{"formula": "interstitial Cu at the Σ5 (310)[001] symmetric tilt grain boundary in diamond-cubic Si", "case": "charge +1, one solute atom per 0.94 nm²", "xc": "DD-PBE0", "remark": "not checked against measurements; no finite-size charge correction", "segregation energy at the most stable site, relative to an interstitial site in bulk Si (negative = favorable segregation) [eV]": -0.38}